1. cubic Ta3Al2C(100) deposited on hexagonal CdS(11-20): r²SCAN+rVV10 with HSE06 band edges (remark: this method failed a lab check: a barrier's change between two metals on one substrate) Schottky barrier height for electrons 0.416 eV, Schottky barrier height for holes 1.78 eV
2. cubic Ba3SnO(100) deposited on cubic CaO(100): r²SCAN+rVV10 with HSE06 band edges (remark: this method failed a lab check: a barrier's change between two metals on one substrate) Schottky barrier height for electrons 2.46 eV, Schottky barrier height for holes 2.85 eV
3. amorphous Al2Mg2O5 on a GaN substrate: r²SCAN with hybrid band edges (remark: a learned potential made the glass; this method failed a lab check: barrier for electrons) electron tunneling barrier 1.88 eV
4. bcc Cs(100) deposited on cubic CaS(100): r²SCAN+rVV10 with HSE06 band edges (remark: this method failed a lab check: a barrier's change between two metals on one substrate) Schottky barrier height for electrons 0.112 eV, Schottky barrier height for holes 3.28 eV
5. body-centered tetragonal In(110) deposited on cubic ZnS(100): r²SCAN+rVV10 with HSE06 band edges (remark: this method failed a lab check: a barrier's change between two metals on one substrate) Schottky barrier height for electrons 1.31 eV, Schottky barrier height for holes 2.10 eV; vs lab value: In on ZnS: Schottky barrier for electrons = 1.5 eV (300 K, vacuum cleaved, photoresponse)
6. CrB-type NiB(111) deposited on hexagonal AlN(10-10): r²SCAN+rVV10 with HSE06 band edges (remark: this method failed a lab check: a barrier's change between two metals on one substrate) Schottky barrier height for electrons 2.87 eV, Schottky barrier height for holes 2.77 eV
7. fcc Pd(111) deposited on orthorhombic In4Se3(010): r²SCAN+rVV10 with HSE06 band edges (remark: this method failed a lab check: a barrier's change between two metals on one substrate) Schottky barrier height for electrons 0.313 eV, Schottky barrier height for holes 0.311 eV
8. P63/mmc Os(10-11) on 6H SiC(10-10): r²SCAN+rVV10 with HSE06 band edges (remark: this method failed a lab check: a barrier's change between two metals on one substrate) Schottky barrier height for electrons 1.56 eV, Schottky barrier height for holes 1.36 eV
9. CsCl-type HoHg(110) deposited on hexagonal AlN(11-20): r²SCAN+rVV10 with HSE06 band edges (remark: this method failed a lab check: a barrier's change between two metals on one substrate; 4f levels left out) Schottky barrier height for electrons 2.52 eV, Schottky barrier height for holes 3.12 eV
10. hexagonal Tm(0001) deposited on hexagonal AlN(0001)A: r²SCAN+rVV10 with HSE06 band edges (remark: this method failed a lab check: a barrier's change between two metals on one substrate; 4f levels left out) Schottky barrier height for electrons 2.86 eV, Schottky barrier height for holes 2.79 eV
11. cubic NiAl(111) deposited on trigonal SrSb2O6(10-11): r²SCAN+rVV10 with HSE06 band edges (remark: this method failed a lab check: a barrier's change between two metals on one substrate) Schottky barrier height for electrons 1.08 eV, Schottky barrier height for holes 3.77 eV
12. ML MoTe2/TiSe2: r²SCAN+rVV10 with HSE06 band edges (remark: this method failed a lab check: a barrier's change between two contacts, against spectra) Schottky barrier height for electrons 1.37 eV, Schottky barrier height for holes 0.0108 eV